Formula  Theory  Remark  Lowest-direction migration energy relative to bulk [eV]  Migration barrier in the easiest direction minus the bulk's, plus the segregation energy [eV]
diffusion of the pair of substitutional S and a vacancy on Ru sites along the Σ9 (221)[1-10] symmetric tilt grain boundary in CsCl-type RuAl  GGA-PBEsol  not checked against measurements; a path might leave an antisite behind; the defect's lowest form includes an antisite, and might come apart  -0.27  -2.04